| compound | space group | theory | remark | mixing enthalpy with respect to C2/c Ba$_{2}$C$_{2}$Br and C2/c Ba$_{2}$C$_{2}$Cl [meV per atom] |
|---|---|---|---|---|
| Ba4C4BrCl | C2 | SCAN | doubtful: it includes the strain energy of another functional's geometry | 2.061 |